* Hf4C2SbTe in P-6m2, No. 187: PET-OMat-S (machine-learned potential) lowest zone-center optical phonon frequency (negative if imaginary) 60.82 cm^-1
* Ca2RhAgN in P4/mmm: SG4 lowest zone-center optical phonon frequency (negative if imaginary) 37.26 cm^-1
* Ba2PCl in R-3m, No. 166: PBE0@PBE calculated E_g 2.52 eV
* RhAsSe in P213, No. 198: DFT-LDA ε(0) 25.9
* NiPtRu2 in Cmmm, No. 65, ε_biax = +2.4% in the (100) plane: GGA-PBEsol mean atomic volume 13.5 Å³ per atom
* 2H-tungsten disulfide in P63/mmc, No. 194, +2.25% axial strain along [11-20] at fixed cross-section: r2SCAN+D3(BJ) mean nearest-neighbour distance 2.403 Å, distance from sulfur to the closest atom in its first coordination shell 2.403 Å, d_max from S to its first coordination shell 2.419 Å
* Sc3YO8 in Cm, No. 8, ε_biax = +0.8% in the (010) plane: GGA-PBEsol mean atomic volume 11.0 Å³ per atom
* WBa2O5 in Pnma, No. 62, [100] axis strained uniaxially by +3.6%: GGA-PBEsol mean atomic volume 15.3 Å³ per atom
* SiGe7 in P-4m2, No. 115, [110] axis strained uniaxially by -2%: GFN1-xTB (tight binding) (remark: without LO-TO splitting) highest-frequency Γ mode without LO–TO splitting 316 cm^-1
* silver aluminum sulfide in R-3m, No. 166: r2SCAN+D4 ε(0) 9.4
* GaCu2Zr in Fm-3m, No. 225: PET-OMat-S (machine-learned potential) bulk modulus K 124 GPa
* Ga4NP2Sb in P3m1, No. 156, [1-100] axis strained uniaxially by +2%: r²SCAN mean density of states in a window of roughly ±0.2 eV centred on E_F 0.086 states/eV per atom, strain energy per atom 1.316 meV/atom, uniaxial stress (tension positive) 0.973 GPa
* SrZn2SnGe in I4mm: r²SCAN mean density of states in a window of roughly ±0.2 eV centred on E_F 0.219 states/eV per atom, orientationally averaged unscreened plasma frequency 3.739 eV, basal-plane Drude plasma energy ħω_p 4.107 eV, c-axis Drude plasma frequency 2.864 eV, orientation-averaged ρλ product 28.59 10⁻¹⁶ Ω m², in-plane ρλ product 24.94 10⁻¹⁶ Ω m²
* InAg2Ti in P2/m, No. 10: PET-OMat-S (machine-learned potential) mean atomic volume 18.8 Å³ per atom
* AgHSe in Aem2, No. 39: rVV10 ΔH_f 0.01 eV atom⁻¹
* Ag3ScAs2O8 in C2/m, No. 12, [010] axis strained uniaxially by +1%: DFT-LDA calculated smallest direct gap 1.113 eV
* LiZrPdGa in I-4m2: r²SCAN mean atomic volume 15.6 Å³ per atom
* AlGa5P3N3 in P3m1, No. 156: GGA-PBEsol mean atomic volume 15.5 Å³ per atom
* PtNi3Si8 in Pm-3m, No. 221: HSE ΔH_f -0.37 eV atom⁻¹
* Cs2IF in P4/mmm, No. 123: evGW0@PBEsol calculated E_g 6.81 eV
* CoNb2Ti in Imm2, No. 44, cell parameters taken from TiMo2Co: optB88-vdW calculated E_g 0.00 eV
* AuGdSTe in R-3m, No. 166: rVV10 magnetization M 1.74 μB/atom
* Zr2Ag3 in P4/nmm, -1% biaxial strain in the (100) plane: r²SCAN mean density of states in a window of roughly ±0.2 eV centred on E_F 0.588 states/eV per atom, strain energy per atom 0.961 meV/atom, mean in-plane stress σ_∥ (positive = tensile) -0.769 GPa
* GaTi2N in R-3m, No. 166, shear strain of +2.25% between the [1-100] and [0001] directions: TM mean density of states in a window of roughly ±0.2 eV centred on E_F 0.406 states/eV per atom, average v_F 3.514 10⁵ m/s, strain energy per atom 2.414 meV/atom, shear stress 2.536 GPa
* Rh2Ir2RuCuW2 in C222, No. 21: OFR2 (remark: doubtful: it includes the strain energy of another functional's geometry) ΔH_mix relative to WCuIrRh (I-4m2) and WRuIrRh (I-4m2) 18.58 meV/atom
* NaGeP in R3m, No. 160: GGA-PBEsol bulk modulus K 43 GPa
* SnAuLa in P63mc, No. 186, ε_biax = -1% in the (0001) plane: r²SCAN out-of-plane strain ε_⊥ for the (0001) orientation 1.668 %
* La2AlSi2 in Immm: DFT-LDA mean atomic volume 22.5 Å³ per atom
* BiInScO2 in I4mm, No. 107: SevenNet-0 (machine-learned potential) highest zone-center phonon frequency of the computed cell 652.7 cm^-1
* VTlK2Se4 in I-42m, No. 121, [001] axis strained uniaxially by +2%: r²SCAN mean atomic volume 31.0 Å³ per atom
* hafnium silicate in I41/a, No. 88, cell parameters taken from TiSiO4: HSE calculated E_g 7.06 eV; vs expt.: unstrained HfSiO4 (amorphous): band gap 6.0 eV
* Sc2LuN in R-3m, No. 166: MACE-MPA-0 (machine-learned potential) bulk modulus K 85 GPa